{"compound": "GeS2 glass", "system": "reaction S-S + H2O → S-OH + H-S of one molecule with one S-S bond, at one 2.05 Å bond picked as typical, with the attacked S bonded to 1 S and 1 Ge, and the leaving S to 1 S and 1 Ge at an angle of 101° to the bond, with the molecule beside it, before it reacts", "method": "r2SCAN+rVV10", "remark": "a learned potential made the glass", "Bader charge of the attacked S [e]": -0.27, "Bader charge of the leaving S [e]": -0.32, "Bader charge of the molecule's O [e]": -1.26, "Bader charge of the transferred H [e]": 0.60}